rev-vdW-DF2 predicts that a substitutional Br impurity at a lattice site 3.0 Å beneath the (100) surface of Mo (remark: this method missed its lab check on pure metals) has a substitution energy of Br for Mo (Br referenced to gas-phase HBr minus ½ H₂, Mo to solid Mo) of 3.12 eV and a ΔE_seg (this site minus the equivalent site at 4.6 Å depth) of -0.74 eV. r²SCAN-D4//PBE0-D3(BJ) gives the gas-phase reaction PEt3 + NH3 → PEt2(NH2) + C2H6 (remark: not checked against measurements) a heat of reaction at 298 K (ΔH, negative if exothermic) of -21.1 kJ/mol. optB88-vdW//rev-vdW-DF2 predicts that CH₄(ads) on the mixed Ni–Si termination of NiSi(010) (unit cell edges b < a < c) (remark: the same calculation in rev-vdW-DF2 missed its lab check) has an energy of adsorption (negative = exothermic) of -0.16 eV. r2SCAN meta-GGA predicts that the P–vacancy complex in ruthenium metal (P6₃/mmc, No. 194) (P coordinated by 12 Ru) (remark: rough, from a coarse k-mesh) has a relaxation volume of -1.3 Å^3.